With r²SCAN, we obtain for Ni3 Rh3 Ta2 [Amm2] a formation energy from the elements of -0.48 eV per atom.
With r²SCAN, we obtain for Al47 Cr1 Sc16 [I4/mmm] a formation energy from the elements of -0.47 eV per atom.
With HSE06+D3, we obtain for ordered Ga₀.₅Al₀.₅Sb [R3m] a formation energy from the elements of -0.18 eV per atom.
Calculations on Al1 Ge1 O3 [P3̄1m] with GGA-PBEsol yield a formation energy from the elements of -2.32 eV per atom.